tetragonal CuCo (P4/mmm) | revTPSS (remark: doubtful: it includes the strain energy of another functional's geometry) | ΔH$_{mix}$ from the Fm$\bar{3}$m end members Co and Cu: 152.4 meV/atom